DFT results

When an O atom (bonded to 2 In and 1 Ga at 1.88 to 2.13 Å) in a-InGaZnO4 at a low density of 5.53 g/cm³ (defect-free, quenched sample 4) is calculated with HSE06 on r2SCAN geometries (remark: such values missed their lab check; a learned potential made the glass), the ¹⁷O QCC (C_Q) is 4.91 MHz.

We ran DFT-r2SCAN on an O atom (bonded to 2 In and 2 Zn; 2.56 Å from the defect) at interstitial H (charge -1; as H on metal; nearest metals Zn at 1.7 Å, Zn at 1.8 Å, In at 2.1 Å, In at 3.1 Å and In at 3.3 Å) in amorphous In-Ga-Zn oxide (In:Ga:Zn = 2:1:1) (remark: such values missed their lab check; a learned potential made the glass; usually not the lowest form at this charge) and found that its ¹⁷O QCC (C_Q) is -3.44 MHz and its quadrupole asymmetry parameter η is 0.31.

We ran DFT-r2SCAN on an O atom (bonded to 3 In and 1 Zn; 2.80 Å from the defect) at interstitial H (charge -1; as H on metal; nearest metals In at 1.7 Å, In at 1.9 Å, In at 2.7 Å, In at 2.8 Å and In at 3.4 Å) in a-InZnO (In:Zn = 1:1) (remark: such values missed their lab check; a learned potential made the glass; usually not the lowest form at this charge) and found that its ¹⁷O QCC (C_Q) is 2.49 MHz and its quadrupole asymmetry parameter η is 0.56.

When an O atom (bonded to 2 In, 1 Ga and 1 Zn; 3.61 Å from the defect) at an O vacancy holding one H (charge +1; as H on metal; the missing O was bonded to 1 In, 1 Ga and 2 Zn; nearest metals Zn at 1.8 Å, Zn at 2.1 Å, In at 2.5 Å, Ga at 2.9 Å and Zn at 3.4 Å) in amorphous 4:2:3 indium-gallium-zinc oxide is calculated with LAK on r2SCAN geometries (remark: such values missed their lab check; a learned potential made the glass), the ¹⁷O QCC (C_Q) is -2.56 MHz.